DFT results

Calculations on the (11-20) face of K6O2Se (P-31m, trigonal) (13.8 Å film) with r²SCAN yield an electron affinity of 0.94 eV.
With v2-sregTM, we obtain for the (100) face of Sr2PbGe2 (Cmmm, orthorhombic) (6.0 Å film) a work function Φ of 3.42 eV.
With HSE06+D3, we obtain for As2OSeS (C2/m, monoclinic) (remark: doubtful: the cell and its end members may not have kept one structure) a mixing enthalpy with respect to C2/m As2OS2 and C2/m As2OSe2 of -3.955 meV/atom.
With HSE, we obtain for the (110) face of MnFeGa (I4mm, tetragonal) (3.7 Å film) a calculated band-gap energy of 0.00 eV.